DFT results

Cd<sub>2</sub>Zn<sub>5</sub>S<sub>5</sub>Te<sub>2</sub> in R3m | PET-OMat-S (machine-learned potential) | compression modulus: 53 GPa